Task: estimate the HSE03 result for a slab cut parallel to the (10-10) plane of SnFe3 (about 9 Å thick).
Answer: net magnetic moment 2.1 μB/atom

Q: What does PBEsol give for a two-dimensional crystal of Hf3SSe2Te3 (space group R3) (1 layer)?
A: The density of states within about 0.2 eV of the Fermi level is 0.246 states/eV per atom.

Task: estimate the HSE06 result for the (100) KRbSb2S4 surface (space group C2) (11.4 Å film).
Answer: theoretical band gap 2.4 eV

Task: estimate the r²SCAN+rVV10 result for a two-dimensional crystal of SnGeS3 (space group P21/c) (2 layers).
Answer: electron affinity 3.8 eV

Task: estimate the r²SCAN result for Al5Co4Ru (space group P4/mmm).
Answer: formation energy -0.6 eV/atom

Q: What does LDA give for ZrSc3 (space group Pmmn)?
A: The density of states within about 0.4 eV of the Fermi level is 1.575 states/eV per atom.

Task: estimate the r²SCAN result for a neutral Pd antisite on the Sb site (Pd_{Sb}) in Pd2SbTe3 (space group P-3) (36-atom cell).
Answer: mean outward shift of the defect site's first shell of neighbours -0.066 Å and largest shift of a host atom 0.191 Å

Q: What does r²SCAN give for a neutral Zn antisite on the La site (Zn_{La}) in Zn4LaMg8 (space group I4/mmm) (52-atom cell, from the pure elements) (remark: doubtful)?
A: The formation energy is 2.9 eV.

Task: estimate the PET-OMat-S (machine-learned potential) result for SnAg4La5 (space group P4/mmm).
Answer: volume 29 Å³/atom

Q: What does HSEsol give for the (100) Nb2Ti4CN5 surface (space group C2/m) (13.6 Å film)?
A: The theoretical band gap is 0.0 eV.

Task: estimate the PET-OMat-S+D3(BJ) (machine-learned potential) result for Hf2PtSe4Te2 (space group Cm).
Answer: volume 25 Å³/atom

Task: estimate the PBEsol result for ScZrIrAg (space group F-43m).
Answer: bulk modulus 150 GPa